Simulation summary

CsSnF3 (Pnma), (010) surface, 4.5 Å film / HSE06 / computed minimum direct band gap 5.270 eV
In4Ga4SeSTe6 (#6) / r²SCAN / computed VBM–CBM gap 0.0 eV